DFT results

monoclinic Mg2Pb5S5Se2 in Cm, no. 8 by PBEsol => me* 0.23 m_0
hexagonal CsScS2 in P63/mmc, no. 194 by WC => me* 0.54 m_0
triclinic C5H10N10O2 in P-1, no. 2, P = 1 GPa by HSE06+D3 (remark: doubtful) => me* 5.17 m_0
triclinic C18H4F4N4S4 in P-1, no. 2, P = 2 GPa by HSE06+D3 => me* 0.98 m_0
monoclinic C18H10I2O2S2 in P21/c, no. 14 by LDA => me* 1.46 m_0
orthorhombic ZrSSe in Pmn21, no. 31 by rVV10 => me* 1.05 m_0
tetragonal copper aluminum ditelluride in P42/m, no. 84 by PBEsol+D3 => me* 0.57 m_0
C10H10F6IN2P in C2/m by r2SCAN+D3(BJ) (remark: doubtful) => me* 2.44 m_0